Simulation summary

compound & symmetry & system & theory & remark & result \\
\hline
perovskite SrTiO3 with 1 Na for Sr and 1 F for O in 4 formula units & - & lowest arrangement found, stress-free, space group Cm, pseudocubic axes a ≤ b ≤ c & PBEsol & not checked against measurements; its symmetry isn't settled; omits the quantum motion that keeps real SrTiO3 non-polar; includes local shifts around the defects & mean polar off-centring of titanium along the a axis 0.081 angstrom; site-averaged Ti polar displacement δb 0.000 angstrom; mean polar displacement Δ_Ti along c 0.100 angstrom \\
gas-phase reaction Sc(NMe2)3 + NH3 → Sc(NH2)(NMe2)2 + HNMe2 & - & - & ωB97M(2)//PBE0-D3(BJ) & not checked against measurements & ΔH_rxn at 298 K -1.8 kJ/mol \\
clean Cu(111) surface & - & reaction HfCp2Cl2 → Hf(C5H5)Cl2* + C5H5* (HfCp2Cl2 = dichlorobis(cyclopentadienyl)hafnium), 0.88 nm² cell, gas at 10 Pa & transition-state theory on rev-vdW-DF2//r2SCAN+rVV10 & this method missed its lab check on sticking probabilities; a higher saddle may lie on the way; crowded by its periodic images; the saddle covers only part of the step & Arrhenius activation energy of the reaction from the adsorbed state at 250 °C 1.05 eV; log10 of the forward rate constant from the adsorbed state (s⁻¹) at 250 °C 2.3; log kb (base 10, backward reaction, s⁻¹) at 250 °C 2.9; base-10 logarithm of the per-site forward rate in s⁻¹ at 250 °C, assuming no reverse reaction -4.5 \\
Ta(HCl)(NH)Cl4 adsorbed on the nitrogen-terminated (10-11) face of epsilon-phase TaN & - & - & rev-vdW-DF2 & - & total net Bader charge summed over the adsorbate atoms -1.26 e; work-function difference between the surface with and without the adsorbate, one adsorbate per 1.12 nm² -0.03 eV; highest adsorbate normal-mode frequency (harmonic approximation) 3265 cm⁻¹ \\
the reaction NH* → H* + N* on Si-terminated IrSi(011) (axes b < a < c) & - & - & r2SCAN+rVV10//rev-vdW-DF2 & not checked against measurements & energy change of the surface reaction, each species adsorbed on its own 0.78 eV \\
4H-silicon carbide & - & Co in an interstitial position, net spin 1 μB at charge 0 and 0 μB at charge -1 & r2SCAN + one-dimensional multiphonon theory with HSE06 coupling & one charge is never the lowest (negative U); other routes probably dominate; such values missed their lab check badly, and real capture can be far faster & direct MPE electron capture cross section at 300 K (initial charge 0) 1.6e-19 cm² \\
aqueous conversion of [Ta(HCO3)(OH)4(H2O)] (octahedral, singlet, ligand bound by 1 O, protonated at O) to [Ta(CO3)(OH)3(H2O)] (octahedral, singlet, ligand bound by 2 O) & - & balanced by liquid water; ligand, in any protonation state: carbonate & ωB97M-V/SMD//B3LYP-D4 with 12 explicit outer waters and a learned potential's vibrations & not checked against measurements; unsure by about 10 kJ/mol & standard free energy change ΔG° at 25 °C 10.0 kJ/mol \\
slab model of the orthorhombic Pca21 ZrO2 (101) surface (free-standing, 8 cation layers) & - & polar axis c, bare & PBEsol on r2SCAN+rVV10 geometries & not checked against measurements & total energy of the corresponding bulk phase relative to the bulk m-phase (P21/c) 52.3 meV per cation \\
F/InP(110) with 2.7 F atoms nm⁻² adsorbed on the originally clean surface & - & 1.47 nm² cell & RPBE//r2SCAN+rVV10 & a rebuilt layer, which a real surface needn't reach; r2SCAN+rVV10 missed its lab check on level shifts & vacuum-level shift ΔE_vac from the unmodified surface, with the slab-interior potential as reference -0.02 eV \\
gas-phase ion-pair formation e⁻ + Ag(MeCp) → Ag⁺ + MeCp⁻ + e⁻ & - & - & ωB97M-V//ωB97X-D3(BJ) & not checked against measurements; far from the other functionals & thermochemical onset at 0 K 7.09 eV \\
the 180° domain wall on (11-20) in wurtzite Zn0.750Mg0.250O & - & the armchair inversion boundary, one random arrangement of 240 sites & PBEsol on r2SCAN+rVV10 geometries & not checked against measurements & wall energy 179 mJ/m²; mean Eb for domain wall motion by one step, wall kept flat 114 mJ/m² \\
a-Ga2O3 & - & Ga atom (bonded to 5 O; to 4 O without the defect; 2.32 Å from the defect) at interstitial H (charge +1; as a hydroxyl; nearest metals Ga at 2.3 Å, Ga at 2.3 Å, Ga at 2.8 Å, Ga at 2.8 Å and Ga at 3.2 Å) & LAK on r2SCAN geometries & such values missed their lab check; a learned potential made the glass & NQCC C_Q for Ga-71 -22.4 MHz \\
amorphous InGaZnO4 with 6.9 OH per nm² & - & reaction O-TiCl3* + H2O → O-TiCl2(OH)* + HCl (co-reactant's ligand exchange; following O-H* + TiCl4 → O-TiCl3* + HCl; the grafted Ti is bonded to one O and one OH of the surface), 1.16 nm² cell & transition-state theory on RPBE//r2SCAN+rVV10 & r2SCAN+rVV10 missed its lab check on barriers; one patch of a glass that a learned potential made; the products lie above the transition state & log10 of the reaction rate per free site in s⁻¹ from the gas at 1 Torr and 100 °C -3.2; log10 of the reaction rate per free site in s⁻¹ from the gas at 1 Torr and 200 °C -2.1; log10 of the reaction rate per free site in s⁻¹ from the gas at 1 Torr and 300 °C -1.4; log10 of the reaction rate per free site in s⁻¹ from the gas at 1 Torr and 400 °C -0.9 \\
CH3-terminated amorphous SiO2 (4.1 Si-CH3 nm⁻²) & - & O atom (in a molecule with no bond to the surface; bonded to C and Si; one of 3 alike) of intact adsorbed SiPh(OMe)3, coverage 0.69 per nm² & r2SCAN+rVV10 & one small patch, and a learned potential made the glass & O-C bond distance 1.43 angstrom; O-Si bond distance 1.63 angstrom; Δz above the uppermost heavy atom of the adsorbate-free surface 0.6 angstrom \\
Ni on Mo(110) in pseudomorphic registry & - & - & PBEsol & the same calculation in r2SCAN+rVV10 missed its lab check on wetting & incremental formation energy per atom of layer 1 vs. unstrained bulk metal (negative values indicate wetting) -0.24 eV; energy change per atom on transferring metal from its unstrained bulk to monolayer 2 0.49 eV; energy change per atom on transferring metal from its unstrained bulk to monolayer 3 0.33 eV; change in surface energy on adding the first monolayer, relative to the bulk metal -0.57 J/m2; average energy per atom to desorb the whole first monolayer as free atoms 5.70 eV; ΔE_bury per atom (first ML beneath one substrate layer) 0.65 eV \\
monoclinic (P21/c) ZrO2 with Y on 6.25% of the cation sites and Ta on 6.25% of the cation sites & - & stress-free, one quasi-random Zr28Y2Ta2O64 cell & PBEsol & not checked against measurements & energy relative to the polar orthorhombic Pca2_1 phase -46.9 meV per formula unit \\
69° asymmetrical (-7 -1 -4)//(-1 -2 3) grain boundary of CuAl2 (θ phase) & - & - & LAK + Landauer transport & the same calculation in r2SCAN missed its lab check on pure metals' clean boundaries; a lower structure may exist & resistance-area product 0.879 fΩ m²; mean electron reflectance with the (-7 -1 -4) grain as the incident side 44.2 %; mean electron reflectance with the (-1 -2 3) grain as the incident side 46.8 %; specific Landauer conductance (per unit area) 0.5178 ×10¹⁵ S/m² \\
(0001)-oriented α-Al2O3 with its surface hydroxylated to 15.3 bridging OH per nm² & - & F atom (bonded to W) of intact adsorbed WF6, coverage 0.73 per nm² & r2SCAN+rVV10 & a bond of the surface opens & F-W bond distance 1.84 angstrom; Δz above the uppermost heavy atom of the adsorbate-free surface 4.3 angstrom \\
silicon (Si) & Fd-3m, cubic & Pt on Si's site at the 30° Shockley partial, Burgers vector 1/6⟨112⟩, line along ⟨110⟩, glide plane (111), core structure: glide set, with its core atoms paired along the line, one defect per 15.4 Å of line & r²SCAN & this method missed its lab check & defect–dislocation interaction energy at defect charge q = 0, with attraction counted as positive 1.05 eV; defect–dislocation interaction energy at defect charge q = -1, with attraction counted as positive 1.22 eV \\
thermal ALD of Ru on the Ru(0001) surface from cyclopentadienyl ethyl(dicarbonyl)ruthenium and O2 & - & doses: 10 Pa for 2 s then 100 Pa for 10 s, with 5 s purges & a mean-field microkinetic model on rev-vdW-DF2 (worse than guessing on published processes) & this model missed its lab check; the model has no sink for the precursor's carbon, so any that stays limits growth; no growth of Ru, with solid RuO2 favoured; that may be false, as this functional puts deposition too far uphill & net GPC (Ru, 100 °C) 0.00 atoms/nm²; net GPC (Ru, 200 °C) 0.00 atoms/nm² \\
a-Si3N4 with an areal density of 4.3 per nm² for NH2 and 4.3 per nm² for NH & - & reaction N-H* + Hf(OtBu)4 → N-Hf(OtBu)3* + tBuOH (Hf(OtBu)4 = tetrakis(tert-butoxo)hafnium) at a full inhibitor layer of acetic acid (bound by AcOH + NH2* → C2H3O2* + NH3; 4.3 per nm²), less one molecule per cell,, 1.16 nm² cell, gas at 10 Pa & transition-state theory on rev-vdW-DF2//r2SCAN+rVV10 & not checked against measurements; crowded by its periodic images; its edge-sharing tetrahedra may be unusually reactive; one patch of a glass that a learned potential made; the slab has a lower form; with estimated vibrations & common logarithm of the net per-site reaction rate in s⁻¹ at 150 °C, competition from other reactions ignored -23.9; common logarithm of the net per-site reaction rate in s⁻¹ at 250 °C, competition from other reactions ignored -20.8; common logarithm of the net per-site reaction rate in s⁻¹ at 350 °C, competition from other reactions ignored -18.7 \\
gaseous P4 & - & name: tetraphosphorus & ωB97X-D3(BJ) & - & harmonic wave number ν̃ of vibration 1 of 6 in order of increasing energy 410 cm⁻¹; harmonic wave number ν̃ of vibration 2 of 6 in order of increasing energy 410 cm⁻¹; harmonic wave number ν̃ of vibration 3 of 6 in order of increasing energy 518 cm⁻¹; harmonic wave number ν̃ of vibration 4 of 6 in order of increasing energy 518 cm⁻¹; harmonic wave number ν̃ of vibration 5 of 6 in order of increasing energy 518 cm⁻¹; harmonic wave number ν̃ of vibration 6 of 6 in order of increasing energy 678 cm⁻¹ \\
single gas-phase pair of neutral Co and In atoms & - & lowest electronic state found, head-on collision, by centre-of-mass energy & scalar-relativistic MP2 & not checked against measurements & classical turning point at 100 eV 1.094 angstrom; classical turning point at 300 eV 0.847 angstrom \\
single gas-phase pair of neutral Cl and Lu atoms & - & lowest electronic state found, relative to the separate atoms & scalar-relativistic MP2 & not checked against measurements & potential energy of interaction with the atoms 1.2 Å apart 52.68 eV; potential energy of interaction with the atoms 1.3 Å apart 33.49 eV; potential energy of interaction with the atoms 1.4 Å apart 20.67 eV; potential energy of interaction with the atoms 1.5 Å apart 11.92 eV; potential energy of interaction with the atoms 1.6 Å apart 5.823 eV; potential energy of interaction with the atoms 1.8 Å apart -1.341 eV \\